B2GP-PLYP-D3(BJ)//ωB97X-D3(BJ) predicts that gaseous MgCp(NHtBu) (name: (tert-butylamido)(cyclopentadienyl)magnesium) (remark: not checked against measurements; the ion is at best metastable) has an adiabatic electron affinity of -0.08 eV and an anion vertical detachment energy of 0.52 eV.

r²SCAN+rVV10 predicts that the band of the rock of SiH3 bonded to Si (2 modes per cell) at the reacting site after the step Si2H6(g) → Si2H5* + H* (at the two atoms of one dimer (bare Si and bare Si)) on bare Si0.5Ge0.5(001)-2×1 (in-plane cell area of 2.5 nm²) (remark: the product may have lower forms) has a share of the named motion in the band of 53 %.

PBEsol on HSE06 geometries gives Hg at the Ge position (HgGe) in rutile GeO2 [P42/mnm, tetragonal] (charge 0, spin 1, about D2h symmetry, nucleus: Ge with 6 O at 1.84 to 1.93 Å, 2.95 Å from the atom with the most spin, mean of 2 alike) a quadrupole coupling eQVzz/h of ⁷³Ge of -25.7 MHz and a net spin on the atom (in its Voronoi cell) of -0.001 electrons.

HSE06 on r²SCAN+rVV10 geometries gives layered hexagonal (held flat) ZnO with Li on 8.33% of the cation sites and B on 8.33% of the cation sites (stress-free, one quasi-random Zn40Li4B4O48 cell) (remark: not checked against measurements) an energy relative to the wurtzite phase of 178.1 meV per formula unit.

HSE06//r²SCAN+rVV10 predicts that 4H-SiC(000-1):H (1 ML H on the top C layer) after substitution of 6.1 H nm⁻² by Cl (surface area of 0.98 nm² per cell) (remark: on the hexagonally stacked one of this polytype's two terraces; r2SCAN+rVV10 missed its lab check on level shifts) has a shift of the vacuum level from the unmodified surface (against the potential deep in the slab) of 1.99 eV.

DD-r²SCAN gives a Ta–Mg defect pair (TaHf–MgHf) in HfZrO4 (hafnium zirconium oxide) [Pc, monoclinic] (ordered alloy, ground-state structure in each charge state) (remark: not checked against measurements) a transition level above valence band (0/-1) of 1.40 eV, a pressure coefficient of the transition level's height above the valence band (0/-1) of 3 meV/GPa and a pressure coefficient of the transition level's depth below the conduction band (0/-1) of 10 meV/GPa.

DFT-PBEsol gives wurtzite ZnS alloyed with Ca at 41.7% of the cation sites (cell and ions relaxed to zero stress, one Zn28Ca20S48 SQS cell, single ferroelectric domain) (remark: not checked against measurements; uncertain, as one strain is very soft) a piezoelectric constant d33 of 45.4 pm/V, a piezoelectric constant d31 of -20.4 pm/V and a piezoelectric constant d15 of -5.6 pm/V.

r²SCAN+rVV10 on r²SCAN geometries predicts that one impact of a neutral 15 eV Ar atom on chlorinated monoclinic HfO2(-111) with 2.3 terminal and 6.9 bridging Cl per nm² (perpendicular incidence, impact site 0.1 Å from the centre of the largest hollow among the top atoms, path missing O (0.6 Å below the top) by 0.14 Å and Hf (0.1 Å below the top) by 1.89 Å, slab temperature 0 K, at the time of peak projectile force) (remark: not checked against measurements; one trajectory, not a mean) has a potential energy (relative to the slab at rest and the projectile far away) of 8.44 eV.

DFT-PBEsol predicts that Cu diffusion along the coincidence-site-lattice interface between Rh(111) and Al-terminated α-Al2O3(0001) (commensurate 3:1 interface supercell, rotated 30°, Al2O3 strained -2.2%/-2.2%) (remark: the same calculation in r2SCAN missed its lab check; an idealized interface; the cell's two interfaces act on each other across the thin layer) has a segregation energy from its most stable site in bulk Rh (negative if bound) of -0.32 eV.

DFT-r2SCAN gives interstitial Ga diffusion in AlAs (aluminum arsenide) (path: the lowest for long-range travel, charge +1) (remark: it may have changed its form; not checked against measurements) a migration barrier at +2% biaxial strain in the (001) plane in the most favourable orientation of 1.220 eV.

G0W0@ωB97X-D3(BJ)//ωB97X-D3(BJ) predicts that gaseous Zr(OiPr) (name: isopropoxozirconium) (remark: not checked against measurements) has a binding energy of occupied level 13 (counted from the highest, with levels of like energy grouped) of 24.7 eV, a binding energy of occupied level 14 (counted from the highest, with levels of like energy grouped) of 30.2 eV, a binding energy of occupied level 15 (counted from the highest, with levels of like energy grouped) of 36.4 eV and a binding energy of occupied level 16 (counted from the highest, with levels of like energy grouped) of 37.7 eV.

r²SCAN with semicore states predicts that an O atom (bonded to 3 In and 1 Zn at 1.98 to 2.32 Å) in a-InZnO (In:Zn = 5:1) (defect-free, melt-quenched sample 5) (remark: such values missed their lab check; a learned potential made the glass) has a quadrupole coupling C_Q of ¹⁷O of 1.85 MHz.

r²SCAN ΔSCF on r²SCAN+rVV10 geometries gives a C atom (in C6MoO5; bonded to Mo, and to 2 Si and 2 Ti of the surface) of reacted Mo(CO)6 (split into C6MoO5 (on Si and Ti) and O (on Si and Ti)) on bare (001) surface of C54-TiSi2 (coverage 0.64 × 10¹⁴ cm⁻²) (remark: not checked against measurements; the thin slab distorts; the surface is metastable, as it has a lower form; other products may be lower) a core-level C 1s binding-energy shift (relative to C bonded to O and Mo in gaseous hexacarbonylmolybdenum, after adding the adsorbate-free surface's work function) of -6.88 eV, an initial-state part of the C 1s shift (relative to C bonded to O and Mo in gaseous hexacarbonylmolybdenum, after adding the adsorbate-free surface's work function) of -3.55 eV and a final-state (screening) part of the C 1s shift (relative to C bonded to O and Mo in gaseous hexacarbonylmolybdenum, after adding the adsorbate-free surface's work function) of -3.33 eV.

ωB97M-V//ωB97X-D3(BJ) predicts that the gas-phase dissociation Rh(NH3)⁻ (in loosely held pieces) → Rh⁻ + NH3 (remark: not checked against measurements; an atom's spin-orbit lowering may be too small) has a dissociation energy at 0 K of 0.22 eV.

rev-vdW-DF2 predicts that atomic I adsorbed on Si-terminated Mo5Si3(110) (remark: this method missed its lab check on binding energies) has a harmonic free energy of adsorption at 10 Pa (200 °C) of -2.09 eV, a harmonic free energy of adsorption at 10 Pa (300 °C) of -1.88 eV and a harmonic free energy of adsorption at 10 Pa (400 °C) of -1.68 eV.

binary-encounter-Bethe (BEB) theory on G0W0 levels//ωB97X-D3(BJ) predicts that gaseous TaCl3(NH2) (name: amidotrichlorotantalum) (remark: not checked against measurements) has an electron-impact ionization rate coefficient (Maxwellian electrons, kT = 2 eV) of 6.6e-16 m³/s, an electron-impact ionization rate coefficient (Maxwellian electrons, kT = 3 eV) of 4.6e-15 m³/s, an electron-impact ionization rate coefficient (Maxwellian electrons, kT = 5 eV) of 2.7e-14 m³/s and an electron-impact ionization rate coefficient (Maxwellian electrons, kT = 10 eV) of 1.3e-13 m³/s.

r²SCAN+rVV10 gives Rh_2 on bare Si(100)-p(2×2) with tilted (buckled) dimers (putative global minimum, including any reaction with the surface) (remark: this method missed its lab check; an atom lies within the surface; the lowest form lies wholly beneath the top layer; it reacts with the surface, and a lower structure may well be missing) a binding energy per atom against isolated adatoms (positive if bound) of 0.42 eV and an energy per atom relative to the bulk metal of 0.05 eV.

r²SCAN on HSE06 geometries predicts that a Zr–Si defect pair (ZrAl–SiAl) in alpha-Al2O3 [R-3c, rhombohedral] (charge -1, spin 1/2, about C1 symmetry, nucleus: Al with 6 O at 1.73 to 2.03 Å, 2.89 Å from the atom with the most spin) (remark: this charge is never the stable one; the isotropic part lacks core polarization) has an isotropic ²⁷Al hyperfine coupling a of 31.7 MHz and an axial ²⁷Al hyperfine coupling b (A∥ = a + 2b) of 0.83 MHz.

DFT-r2SCAN gives Ni at the coincidence interface of Mo(110) with N-terminated TiN(111) (substituting for Mo 2.9 Å from the interface plane, one solute atom per 0.98 nm², matched at 14:13 surface cells, rotated by 0.8°, TiN strained by 0.2% and -2.7%) (remark: not checked against measurements; an idealized interface, with no sites tried inside the TiN) a segregation energy from a substitutional site in bulk Mo (negative if bound) of -0.54 eV.

RPBE//rev-vdW-DF2 predicts that SiH2Cl2 on Si-terminated MnP-type RhSi(011) (cell axes b < a < c) pre-covered with 20.2 Rh/nm² (in-plane cell area 1.58 nm²) (remark: the same calculation in rev-vdW-DF2 missed its lab check on clean surfaces; an adsorbed state may be short-lived; it may split as it lands) has an adsorption energy (negative if bound) of 0.09 eV.

rev-vdW-DF2 gives the reaction MoCp(CO)2(NO)* → MoCp(CO)2* + NO* on Mo(321) precovered with 10.8 NH per nm² (in-plane cell area 1.67 nm²) (remark: this method missed its lab check on clean surfaces' barriers; the barrier may be far too high, as the path may not begin at the reactant's lowest pose; only an estimate, as no saddle converged; it binds differently on the clean surface; the clean surface's value is doubtful) an energy of the transition state less that on the clean surface, both relative to the gas of 4.85 eV.

r²SCAN ΔSCF gives an In–F defect pair (InGa–FO) in beta-Ga2O3 (charge +1, on the Ga site with 6 O at 1.94 to 2.07 Å and the O site with 3 Ga at 1.84 to 1.94 Å, atom: Ga with 3 O at 1.80 to 1.81 Å and 1 F at 1.93 Å, 1.9 Å from the defect) (remark: such values missed their lab check, which had only other elements) a core-level Ga 2p binding-energy shift (relative to the same site in the perfect crystal) of 1.06 eV, a core-level Ga 2p binding-energy shift (relative to the mean over Ga's sites in the perfect crystal) of 1.10 eV, an initial-state part of the Ga 2p shift (relative to the same site in the perfect crystal) of 0.98 eV and a final-state (screening) part of the Ga 2p shift (relative to the same site in the perfect crystal) of 0.08 eV.

DFT-HSE06 predicts that an O vacancy in amorphous In-Sn-Zn oxide (In:Sn:Zn = 3:1:2) (22 sampled sites that can trap electrons, Fermi level at the conduction band minimum) (remark: a learned potential made the glass; not checked against measurements) has a share of sites whose stable charge is +2 of 95 % and a share of sites whose stable charge is 0 of 5 %.

DFT-HSE06 predicts that a normal Al-O bond at the orthorhombic HfO2(100)/amorphous Al2O3 interface (1.1 Å into the amorphous Al2O3 from interface 1, total charge 0, reaction: Al-O + H2 → Al-H + H-O) (remark: one path at one site in one model; an end point may not be fully relaxed; may include a change elsewhere in the stack; r2SCAN's zero-point terms may not suit the hybrids; not checked against measurements) has an energy of the transition state relative to the neutral site alone and H2 in the gas of 2.64 eV.

HSE06 on r²SCAN geometries predicts that an O atom (of a hydroxyl; neighbours Zn at 1.92 Å (which has 4 O), Zn at 1.95 Å (4 O); H at 0.991 Å; 0.99 Å from the defect) at interstitial H (charge +1; as a hydroxyl; nearest metals Zn at 2.5 Å, Zn at 2.5 Å, Zn at 2.6 Å, Zn at 2.8 Å and Zn at 2.9 Å) in a-GaZnO (Ga:Zn = 1:5) (remark: such values missed their lab check; a learned potential made the glass; includes a lasting rearrangement of the glass) has a quadrupole coupling C_Q of ¹⁷O of -5.56 MHz and a field-gradient asymmetry η of 0.73.

rev-vdW-DF2 gives the reaction Rh(C2H4)2* → Rh(C2H4)* + C2H4* on Al/Rh-terminated RhAl(110) precovered with 4.0 Al(CH3) per nm² (1.01 nm² cell) (remark: this method puts whole depositions too far uphill; an adsorbed state may be short-lived; the layer rearranges into a lower form than its reference) a reaction energy (each species adsorbed separately) of -1.14 eV.

LAK on r²SCAN geometries gives an O atom (bonded to 1 In, 1 Ga and 1 Zn; 3.72 Å from the defect) at an O vacancy (charge +2; the missing O was bonded to 1 Ga and 3 Zn; nearest metals Zn at 2.4 Å, Zn at 2.5 Å, Zn at 2.6 Å, Ga at 2.7 Å and In at 3.1 Å) in amorphous In-Ga-Zn oxide (In:Ga:Zn = 3:2:1) (remark: such values missed their lab check; a learned potential made the glass) a quadrupole coupling C_Q of ¹⁷O of 4.54 MHz.

harmonic transition-state theory on optB88-vdW//rev-vdW-DF2 gives the reaction N2O* → N2* + O* on Rh(111) precovered with 1.9 (Cp) per nm² (1.57 nm² cell) (remark: the same calculation in rev-vdW-DF2 missed its lab check on clean surfaces' barriers) a log10 of the forward rate constant in s⁻¹ (200 °C) of 12.8, a log10 of the forward rate constant in s⁻¹ (300 °C) of 12.8, a log10 of the forward rate constant in s⁻¹ (400 °C) of 12.9, a log10 of the backward rate constant in s⁻¹ (300 °C, per site at unit coverages) of -8.6 and a log10 of the reaction probability per collision from the gas (300 °C, if the layer doesn't block it) of 0.0.

DFT-HSE06 predicts that Ag at the Sn position (AgSn) in tetragonal rutile SnO2 (spin-polarized, total moment 0 μB at charge state +1 and 1 μB at charge state 0) (remark: such values missed their lab check) has a relaxation energy (charge +1, from the geometry of charge 0) of 0.82 eV, a Huang Rhys factor (charge +1, from the geometry of charge 0) of 15, an effective phonon energy (charge +1, along the +1/0 configuration coordinate) of 47 meV, a relaxation energy (charge 0, from the geometry of charge +1) of 0.90 eV, a Huang Rhys factor (charge 0, from the geometry of charge +1) of 17 and an effective phonon energy (charge 0, along the +1/0 configuration coordinate) of 45 meV.

DFT-r2SCAN predicts that B on N's site next to interstitial H in h-BN [P63/mmc] (at the measured lattice, charge +1) has a Bader charge of B (one atom 0.6 Å from the defect's centre) of -0.39 e, a Bader charge of B (one atom 1.5 Å from the defect's centre) of 2.10 e, a Bader charge of B (mean over 2 atoms 2.0 Å from the defect's centre) of 1.92 e, a Bader charge of N (mean over 2 atoms 2.4 Å from the defect's centre) of -2.18 e, a Bader charge of B (one atom 2.5 Å from the defect's centre) of 2.21 e and a Bader charge of N (one atom 2.7 Å from the defect's centre) of -2.20 e.

r²SCAN+rVV10 predicts that polar orthorhombic (Pca21) ZrO2 with Sc on 3.12% of the cation sites and V on 3.12% of the cation sites (stress-free, one quasi-random Zr30ScVO64 cell, lowest unconstrained path found for polarization reversal in 32 formula units) has a volume per cation site (at the transition state) of 33.94 Å³ and a computed band gap (at the transition state) of 2.52 eV.

DFT-HSE06 predicts that Sc at the Ga position (ScGa) in tetragonal GaAlSb2 (gallium aluminum antimonide) [P-4m2, tetragonal] (atomically ordered alloy, each species in equilibrium with its pure elemental phase) (remark: a hybrid suits this metal reservoir poorly; not checked against measurements) has a formation energy with Fermi level in mid gap of -0.25 eV, a most stable charge with Fermi level in mid gap of 0.00 e and a formation energy with Fermi level at valence band top (charge 0) of -0.25 eV.